According to B3LYP-D4/C-PCM with 12 explicit outer waters, [Pt(C5H7O2)(OH)3(H2O)2] in water (octahedral, singlet, ligand bound by 1 C; ligand, in any protonation state: acetylacetonate) has a mean bond length from Pt to the ligand's C of 2.078 Å, a mean bond length from Pt to hydroxide of 2.009 Å, a mean bond length from Pt to water of 2.148 Å, a number of hydrogen bonds donated to the outer waters of 5 and a number of hydrogen bonds accepted from the outer waters of 7.